Calculated properties

amorphous InGaZnO4 of low density (5.24 g/cm³), O atom (neighbours Ga at 1.86 Å (which has 4 O), Zn at 1.99 Å (5 O), Zn at 2.06 Å (5 O), In at 2.34 Å (6 O)), defect-free, quenched sample 5 | r²SCAN (remark: not checked against measurements; a learned potential made the glass) | initial-state contribution to the O 1s binding energy shift from the average over O atoms in the defect-free film: 0.05 eV